Hf4Al [I4/m, no. 87]
functional: PBEsol+SOC
electronic density of states near the Fermi level (within about 0.2 eV): 1.214 states/eV per atom